NaAg5 [P6/mmm], (11-20) surface
functional: DFT-r2SCAN
surface formation energy: 0.8 J/m^2